Simulation summary

crystal & symmetry & system & method & remark & result \\
\hline
InP (F-43m) with Te replacing 3.12% of the P atoms (6.1×10²⁰ cm⁻³) & - & periodic array of neutral dopants, at the undoped r2SCAN+rVV10 lattice, no spin-orbit coupling & LAK on r2SCAN geometries & not checked against measurements; the sampled k-points may miss some valleys & Fermi level position above the CBM (pristine host, same electron density, compensating jellium) 0.817 eV \\
a-Al2O3 slab with 7.2 surface OH per nm² & - & Mo(CO)6 adsorbed on a full inhibitor layer of benzenethiol (bound by PhSH + OH* → C6H5S* + H2O; 2.7 per nm²), 1.11 nm² cell & transition-state theory on HSE06-D3(BJ)//r2SCAN+rVV10 & not checked against measurements; one patch of a glass that a learned potential made; the slab has a lower form; with estimated vibrations & Arrhenius activation energy for molecular desorption (250 °C) 0.85 eV; log10 k_des (k_des in s⁻¹) for desorption of the intact molecule at 150 °C 6.3; log10 k_des (k_des in s⁻¹) for desorption of the intact molecule at 250 °C 8.2; log10 k_des (k_des in s⁻¹) for desorption of the intact molecule at 350 °C 9.5 \\
Si & Fd-3m & ordered alloy with B on 1 of 8 Si sites, neutral Si7B cell of symmetry P-43m, in tension along [111], other stresses relaxed & RPBE & - & σ_true at 15% tensile strain 19.4 GPa; σ_true at 17.5% tensile strain 20.6 GPa; σ_true at 18.8% tensile strain 20.5 GPa; σ_true at 19.4% tensile strain 20.0 GPa \\
cation–anion codoped Pca2₁ ZrO2 (Nb on 12.5% of cation sites, N on 6.25% of anion sites) & - & stress-free, one quasi-random Zr28Nb4O60N4 cell & LDA & not checked against measurements & bulk modulus (Voigt–Reuss–Hill average) 229 GPa; Hill shear modulus, G_H 110 GPa \\
amorphous oxide of Ga and Zn in the atomic ratio 2:1 & - & Ga atom (neighbours O at 1.84, 1.85, 1.88 and 1.94 Å; nearest metal Ga at 2.75 Å; 2.06 Å from the defect) at an O vacancy (charge +1; the missing O was bonded to 3 Ga; nearest metals Ga at 1.9 Å, Ga at 2.1 Å, Ga at 2.4 Å, Ga at 2.8 Å and Zn at 3.1 Å) & r²SCAN & a learned potential made the glass; this form is never the stable one in HSE06 & spin-up minus spin-down s-electron count in the atomic PAW sphere 0.008 electrons; p-electron spin moment of the atom within its PAW sphere 0.014 electrons; on-site d spin population (PAW sphere) 0.010 electrons \\
B2H6 adsorbed on Ru(0001), with a quarter layer of O in hcp hollows (2×2) & - & coverage 0.99 per nm², intact & RPBE & not checked against measurements; at best metastable, as a reacted form is lower in r2SCAN+rVV10 & adsorption energy (negative if bound) -0.08 eV \\
Si vacancy with added 2 H near the interface of SiO2 on the polar faces of 4H-SiC & - & 3.2 Å into the 4H-SiC from interface 1, the Si face, (0001), of 4H-SiC against SiO2 & HSE06 & one site in one model; the defect moves or rebonds away from this site; a broken-symmetry spin state; not checked against measurements & binding energy (positive if bound) relative to 2 separate atoms of interstitial H 7.0 Å into the 4H-SiC (Fermi level at the VBM of 4H-SiC) 1.54 eV \\
SiO2 (amorphous, F coverage 4.1 nm⁻²) & - & etch step (*O)2SiF2 + HCl(g) → (*O)SiClF2 + *OH (HCl breaking the Si-O back bond), at the Si that starts bonded to F at 1.56, F at 1.58, O at 1.60 and O at 1.61 Å, whose 1.61 Å bond breaks, 1.45 nm² cell & transition-state theory on HSE06-D3(BJ)//r2SCAN+rVV10 & r2SCAN+rVV10 missed its lab check on barriers; one patch of a glass that a learned potential made; one site of one small amorphous model; the surface is metastable, as it has a lower form & log base 10 of the number of barrier crossings per second per open site from the gas at 25 °C and 1 Torr -18.7; log base 10 of the number of barrier crossings per second per open site from the gas at 250 °C and 1 Torr -9.7; log base 10 of the number of barrier crossings per second per open site from the gas at 600 °C and 1 Torr -4.9; log₁₀[k(25 °C)/s⁻¹] for reaction from the adsorbed complex -14.5; log₁₀[k(250 °C)/s⁻¹] for reaction from the adsorbed complex -3.6; log₁₀[k(600 °C)/s⁻¹] for reaction from the adsorbed complex 2.1 \\
gas-phase reaction Sn(OiPr)4 + NH3 → Sn(NH2)(OiPr)3 + iPrOH & - & - & ωB97M-V//PBE0-D3(BJ) & not checked against measurements; the saddle lies below the separated products; the barrier from the reactants' complex may be much higher & ΔH‡ (298 K), one step, relative to separated reactants 14.6 kJ/mol; Gibbs free energy of activation at 298 K and 1 bar (one step, relative to separated reactants) 59 kJ/mol; Gibbs free energy of activation at 500 K and 1 bar (one step, relative to separated reactants) 90 kJ/mol; Gibbs free energy of activation at 700 K and 1 bar (one step, relative to separated reactants) 119 kJ/mol \\
HfO2(-111) (monoclinic, chlorinated surface, 9.2 Cl/nm²) & - & reaction Hf* + 4 Cl* + NMe3(g) → Hf vacancy + HfCl4(NMe3)(g) at a top Hf atom (originally bonded to 4 O and 3 Cl), 1.31 nm² cell & HSE06-D3(BJ)//r2SCAN+rVV10 & not checked against measurements; includes the strain of a crowded layer; may include a rearrangement of the surface & overall reaction energy, normalised to the number of atoms removed 0.84 eV \\
Cu & - & vacancy–Co defect pair (V(Cu)–Co(Cu)), in the lowest form on its migration path & RPBE & a rival form or path lies close; the same calculation in PBEsol missed its lab check & Ω_rel -4.8 Å^3 \\
4H-SiC & - & Co substituting for Si, on the hexagonal site of Si, net spin 1 μB at charge 0 and 2 μB at charge -1, in a metastable form at charge -1 & HSE06 & such values missed their lab check & E_rel (q = 0, from the q = -1 geometry) 0.32 eV; Huang–Rhys factor in charge state 0, starting from the geometry of charge state -1 4.8; effective vibrational energy ħΩ of the charge 0 state along the 0/-1 configuration coordinate 56 meV; E_rel (q = -1, from the q = 0 geometry) 0.36 eV; Huang–Rhys factor in charge state -1, starting from the geometry of charge state 0 5.1; effective vibrational energy ħΩ of the charge -1 state along the 0/-1 configuration coordinate 61 meV \\
Ti(cyclo[CCHCHCHCH]) adsorbed on Si-terminated C49-TiSi2(021) (axes a < c < b) & - & - & rev-vdW-DF2 & - & minimum bond length from adsorbed-species titanium to surface silicon 2.43 angstrom; shortest bond from adsorbate Ti to surface Ti 2.92 angstrom; minimum bond length from adsorbed-species carbon to surface silicon 1.89 angstrom; maximum Ti-C bond length within the adsorbate 2.37 angstrom; longest intra-adsorbate C-C bond length 1.45 angstrom \\
AlN & - & interstitial Si, charge +2, no free-carrier scattering, 1e20 defects/cm³, averaged over directions & HSE06 (partly with r2SCAN force constants) + T-matrix and Boltzmann transport & the same calculation in r2SCAN missed its lab check on dopants that give free carriers; the defect's scattering is probably a little low; rough, as a distortion around the defect is nearly unstable & lattice thermal conductivity at 300 K with defect scattering from force-constant changes only (defect mass neglected) 116 W/(m K) \\
Cl⁻-induced Al–N bond scission in the AlN model cluster Al(OH)2(H2O)-NHAl(OH)2(H2O) in water & - & 3 further explicit waters, etchant at 1 mol/L, a path on which the metal first binds the new group & LC-ωPBE-D3(BJ)/SMD//B3LYP-D4 & this method missed its lab check; in ωB97M-V/SMD it lies below a neighboring minimum, so is no barrier from that side; includes the metal's uptake of water; the metal may hold too few waters; forms with a further bridge, which can be much lower, were left out & G_rel of the 1st TS (forming Al–Cl bond, 25 °C, zero at separated reactants) 14.5 kJ/mol \\
Cu substituting for Si at the Σ11 (113)[1-10] symmetric tilt grain boundary in fluorite NiSi2 & - & one solute atom per 0.72 nm² & PBEsol & not checked against measurements & change in Griffith work of interfacial separation per solute atom (Rice-Wang, negative if embrittling), solute kept at the site where cleavage finds it 1.13 eV \\
hydroxylated wurtzite ZnO(0001) surface with 5.6 OH per nm² in bridge sites & - & surface O atom (bonded to 3 Zn, and to Ga of the adsorbate; level with the adsorbate-free surface's top heavy atom) beside the adsorbed product of the step O-H* + GaEt3 → O-GaEt2* + C2H6, coverage 0.92 per nm² & r2SCAN ΔSCF on r2SCAN+rVV10 geometries & its lab check passed, but had no case like this; the slab has an unscreened polarization field; the product may have lower forms & O 1s XPS shift due to final-state effects, measured from the substrate's own peak 0.02 eV \\
gas-phase DEA reaction BrCN + e⁻ → CN + Br⁻ & - & parent molecule: cyanogen bromide & r2SCAN-D4//ωB97X-D3(BJ) & not checked against measurements & 0 K thermochemical limit for the reaction 0.51 eV \\
an isolated pair of neutral Br and Pd atoms & - & lowest electronic state found, head-on collision, by centre-of-mass energy & scalar-relativistic MP2 & not checked against measurements; less sure, as one determinant describes the pair poorly & r_min(E = 3000 eV) 0.4643 angstrom \\
Pt & Fm-3m, No. 225 & freestanding [110]-oriented nanowire, 0.74 nm in diameter,, 8 atoms per repeat & PBEsol & not checked against measurements & energy per atom relative to the bulk crystal at 0 K 1.163 eV per atom; excess energy normalized by the nominal surface area at 0 K 2.30 J m-2 \\
Ruddlesden-Popper Ca2TiO4 & - & (001) film at +2% biaxial strain, space group P42/ncm, the ideal Ruddlesden-Popper cell's axes a ≤ b & PBEsol on r2SCAN+rVV10 geometries & this method missed its lab check & clamped-ion permittivity ε_∞,a 5.12; optical dielectric constant along the b axis 5.12; cc component of the high-frequency dielectric tensor ε_∞ 4.81 \\
Pca2₁ HfO2 with La on 6.25% and Nb on 6.25% of the cation sites & - & (001) film at -2% biaxial strain, one quasi-random Hf28La2Nb2O64 cell & r2SCAN+rVV10 & - & mean Bader net atomic charge on lanthanum 2.14 e; mean Bader net atomic charge on hafnium 2.72 e; mean Bader net atomic charge on niobium 2.88 e; mean Bader net atomic charge on oxygen -1.35 e \\
Cl-covered Ge(001)-2×1 & - & reaction H2(g) + Cl* → H* + HCl(g) (exchange with a surface group; the two bonds swap partners) at a surface Sn atom next to Ge, 2.56 nm² cell & rev-vdW-DF2//r2SCAN+rVV10 & not checked against measurements & ΔE_ads before reaction (negative if bound) -0.03 eV; reaction energy from separated reactants to separated products 0.72 eV; reaction energy to the adsorbed product state, referenced to the separated reactants, before desorption 0.54 eV; desorption energy E_des (gaseous product) 0.18 eV \\
gaseous Cu(CO)2 & - & name: dicarbonylcopper & ωB97X-D3(BJ) & - & zero-point energy 0.399 eV; lowest vibrational frequency in the harmonic approximation 56 cm⁻¹; maximum harmonic wavenumber ν̃_max 2167 cm⁻¹ \\